Calculated properties

| compound | symmetry | theory | hole mass in the heaviest direction [mₑ] | holes' distance to the next band at their edge [eV] | electrons' least distance to the next band, among the states near their edge [eV] | holes' least distance to the next band, among the states near their edge [eV] | greatest mass of either carrier in any direction [mₑ] | greater of the two carriers' density-of-states masses [mₑ] |
|---|---|---|---|---|---|---|---|---|
| AgAsBr6K2 | Fm-3m | r2SCAN+rVV10 | 0.34 | 0.93 | 2.40 | 0.83 | 0.34 | 0.92 |